- ordered In₀.₅Ga₀.₅Se, nanosheet, in-plane strain: +4.8%, biaxial: rSCAN ionization potential 6.01 eV
- Ni4Cu3In7 in P3m1, at 5 GPa: PBE (remark: doubtful) volume 17.7 Å³ per atom
- TiTa₃O₈ in P2/m, no. 10: PBEsol formation energy -2.79 eV per atom
- Ba2CaHf3O9 in Cmmm: PBEsol density 7.816 g/cm³, mean distance to the nearest neighbour 2.223 Å, lattice constant a 5.849 Å, lattice constant b 17.49 Å, lattice constant c 4.130 Å, mean distance from the Hf site to its 6 nearest neighbours 2.065 Å
- CuInAg in I4mm, no. 107: rev-vdW-DF2 volume 17.1 Å³ per atom
- HfVTi₂O₈ in Cmm2, no. 35: PET-OMat-S (machine-learned potential) (remark: without LO-TO splitting) highest zone-center phonon frequency 770 cm⁻¹
- Ag₂Cu₂Al in R3m, no. 160, under uniaxial strain of +2.4% in the [0001] direction: PET-MAD-S 1.6 (machine-learned potential) volume 14.9 Å³ per atom
- Sn₇C in P4̄3m, no. 215, under biaxial strain of -1.5% in the (001) plane: GFN1-xTB (tight binding) volume 28.1 Å³ per atom
- AgCu₂Sb₂ in P3̄m1, no. 164, at 2 gigapascals: PET-OMAD-S (machine-learned potential) volume 18.5 Å³ per atom
- Ge₂Sb₂Te₅ in Cm, no. 8, under biaxial strain of +1% in the (001) plane: PBE volume 32.7 Å³ per atom
- Zr₃NbC₄ in R3̄m, no. 166: rSCAN (remark: doubtful: it includes the strain energy of another functional's geometry) formation energy -0.97 eV per atom
- Mn₃Fe₃Sn₂ in P6̄m2, no. 187: SevenNet-l3i5 (machine-learned potential) shear modulus (Hill average) 54.53 GPa, Young's modulus (Hill average) 147.1 GPa, elastic constant C11 226.6 GPa, elastic constant C12 131.9 GPa, elastic constant C13 113.2 GPa, elastic constant C33 291.0 GPa
- Pb₂HfSnS₆ in Pmm2, no. 25: PBE formation energy -0.66 eV per atom
- InAuO in Cmme: PBE density of states within about 0.4 eV of the Fermi level 0.127 states/eV per atom
- PbS, nanosheet: PBEsol theoretical smallest direct gap 1.519 eV
- t-PtBi₂, +2.4% biaxial strain in (0001), no Poisson relaxation: PET-MAD-S 1.6 (machine-learned potential) energy relative to the unstrained cell 8.205 meV/atom, mean in-plane stress, positive in tension 1.764 GPa
- RbNiRhF₆ in Imma, no. 74: r2SCAN net magnetic moment 0.00 μB per atom
- Ba₃SnTi₂O₉ in P4/mmm, no. 123, at 4 gigapascals: revTPSS theoretical smallest direct gap 2.052 eV
- LaScTa₂O₈ in P2, no. 3: rSCAN (remark: doubtful) hole mass (harmonic mean over directions) 5.047 m_e
- InI₃, nanosheet: HSE06@PBE electron affinity 4.27 eV
- AgTlGe₂O₆ in R3̄, no. 148: PW91 mean electron effective mass 0.30 electron masses
- ordered In₀.₅Al₀.₅P₀.₅As₀.₅ in P3m1, no. 156, under uniaxial strain of +3% in the [112̄0] direction: PBE lowest optical phonon at the zone centre (negative if imaginary) 67.12 cm⁻¹
- ordered Sn₀.₅Ge₀.₅Te₀.₅Se₀.₅ in P1, no. 1: WC (remark: doubtful: it includes the strain energy of another functional's geometry) formation energy -0.21 eV per atom
- BaSrOS in P4/mmm, no. 123: MS2 (remark: doubtful: it includes the strain energy of another functional's geometry) formation energy -2.28 eV per atom